At the r2SCAN level, tetragonal Ru4Ta4HfMg5Na2 in P4mm, #99 shows a ΔHf of -0.26 eV per atom.

According to r2SCAN, Ti7WN8 in P-43m has a ΔHf of -1.71 eV per atom.

At the HSE06 level, rhombohedral IrLa3O6 in R-3c, #167 shows a ΔHf of -2.80 eV per atom.

According to HSE06, Ca3AlV12O32 in P1 has a ΔHf of -2.61 eV per atom.

According to r2SCAN, monoclinic Li2GeO3 in C2/c, #15 has a ΔHf of -2.13 eV per atom.

According to r2SCAN, orthorhombic Sc7BaAs4S4 in Pmmm, #47 has a ΔHf of -1.84 eV per atom.

At the r2SCAN level, trigonal Al3AuCu2O6 in P-3m1, #164 shows a ΔHf of -2.22 eV per atom.

At the r2SCAN+U level, NiS2O7 in P21 shows a ΔHf of -1.45 eV per atom.

According to r2SCAN+rVV10, monoclinic GaZn2SbN4 in Pc, #7 has a ΔHf of -0.22 eV per atom.

At the HSE06+D3 level, kesterite SnZnAg2Te4 shows a ΔHf of -0.23 eV per atom.

According to HSE06, Cu2ThUN2Se2 in Pmma has a ΔHf of -1.40 eV per atom.

According to r2SCAN, monoclinic Ti3Y2Rb2O10 in P21/c, #14 has a ΔHf of -3.29 eV per atom.

According to r2SCAN, FeB-type LaSi has a ΔHf of -0.80 eV per atom. Measurements on LaSi (Pnma) find a formation enthalpy of -130 kJ/mol (298 K).

At the r2SCAN level, rhombohedral Ta2Hf5C6O2 in R-3m, #166 shows a ΔHf of -1.48 eV per atom.

At the r2SCAN+rVV10 level, rhombohedral Ir2LiTe4 in R-3m, #166 shows a ΔHf of -0.41 eV per atom.

According to r2SCAN, tetragonal Be12Mo in I4/mmm, #139 has a ΔHf of -0.13 eV per atom.

According to r2SCAN+U+rVV10, NiMo2O7 in P-3 has a ΔHf of -1.72 eV per atom.

At the r2SCAN+rVV10 level, cubic TiMnSr2O6 in Fm-3m, #225 shows a ΔHf of -3.13 eV per atom.

According to r2SCAN+D4, monoclinic Nb4Ti2N3Cl4F2 in C2/m, #12 has a ΔHf of -1.83 eV per atom.

At the r2SCAN level, tetragonal Cu3Ba2O6 in P42212, #94 shows a ΔHf of -1.58 eV per atom.

At the r2SCAN+rVV10 level, triclinic FeBa2S4 in P-1, #2 shows a ΔHf of -1.67 eV per atom.

According to r2SCAN, tetragonal NiZrAsP in P4/nmm, #129 has a ΔHf of -0.85 eV per atom.

At the r2SCAN level, monoclinic InSiO6As in C2, #5 shows a ΔHf of -2.02 eV per atom.

At the r2SCAN+rVV10 level, In7GeCAs7S32 in P1 shows a ΔHf of -0.25 eV per atom.

According to r2SCAN+rVV10, tetragonal NaCsSi2 in I41/acd, #142 has a ΔHf of -0.07 eV per atom.

According to r2SCAN+D4, trigonal Mo4Bi3Sb3Te8 in P3, #143 has a ΔHf of -0.16 eV per atom.

According to r2SCAN+rVV10, trigonal Zn3Pt2K2C6 in P-3m1, #164 has a ΔHf of -0.14 eV per atom.

At the r2SCAN+U level, tetragonal Ni4CuO5 in I4/m, #87 shows a ΔHf of -1.11 eV per atom.

According to r2SCAN, KBa3Cu8S8 in C2/m has a ΔHf of -1.02 eV per atom.

According to HSE06, trigonal NiSiTeO6 in P312, #149 has a ΔHf of -1.66 eV per atom.

According to HSE06, Li4CaLa2Al2N6 in C2/m has a ΔHf of -1.02 eV per atom.

According to r2SCAN, Nb2InB3 in Cmcm has a ΔHf of -0.59 eV per atom.